SnGe3S2Se2 [Pm], neutral germanium-on-sulfur antisite defect (next to 1 Ge and 2 Sn), 32-atom simulation cell, with respect to the elemental phases; rVV10; formation energy 2.74 eV